InAlPAs (space group P3m1), +1.5% shear strain between [1-100] and [0001] by r2SCAN => mean distance to the nearest neighbour 2.458 Å, shortest distance from In to its first shell of neighbours 2.526 Å, longest distance from In to its first shell of neighbours 2.644 Å
LaAuSO₂ (space group P2₁), -3.6% biaxial strain in the (001) plane, other dimensions held by HSE06 => mean distance to the nearest neighbour 2.117 Å, shortest distance from S to its first shell of neighbours 2.290 Å, longest distance from S to its first shell of neighbours 2.290 Å
Cu₂HgO₄ (space group I4₁/amd), on the lattice of Cu2ZnO4 by r2SCAN => mean distance to the nearest neighbour 1.876 Å, mean distance from the Hg site to its 4 nearest neighbours 2.158 Å
RbLuTe₂ (space group R-3m), on the lattice of CsLuTe2 by r2SCAN => mean distance to the nearest neighbour 3.256 Å, mean distance from the Rb site to its 6 nearest neighbours 3.769 Å
HfTiMoPd (space group F-43m), on the lattice of HfTiMoCu by r2SCAN => mean distance to the nearest neighbour 2.759 Å, mean distance from the Pd site to its 8 nearest neighbours 2.759 Å
PtAlGe (space group F-43m), on the lattice of PtAlSn by r2SCAN => mean distance to the nearest neighbour 2.670 Å, mean distance from the Ge site to its 4 nearest neighbours 2.670 Å
V₂O (space group P-3m1), on the lattice of Ti2O by r2SCAN => mean distance to the nearest neighbour 2.133 Å, mean distance from the V site to its 3 nearest neighbours 2.133 Å
MgCuTe₂ (space group Amm2), on the lattice of MgAgTe2 by PBEsol => mean distance to the nearest neighbour 2.742 Å, mean distance from the Cu site to its 7 nearest neighbours 2.915 Å
baddeleyite-type hafnium oxide by r2SCAN (remark: doubtful: two programs disagree under PBEsol) => mean distance to the nearest neighbour 2.066 Å, shortest distance from Hf to its first shell of neighbours 2.033 Å
KAg₂PSe₄ (space group I-42m), on the lattice of KAg2PS4 by r2SCAN => mean distance to the nearest neighbour 2.383 Å, mean distance from the Se site to its first shell of neighbours 2.172 Å
SrIn₂PbCl₆ (space group R3), on the lattice of CaIn2PbCl6 by r2SCAN => mean distance to the nearest neighbour 2.906 Å, mean distance from the Sr site to its 6 nearest neighbours 2.855 Å
cobalt monoboride (space group Pnma), +3% biaxial strain in the (010) plane, other dimensions held by r2SCAN => mean distance to the nearest neighbour 1.978 Å, shortest distance from B to its first shell of neighbours 1.840 Å, longest distance from B to its first shell of neighbours 2.162 Å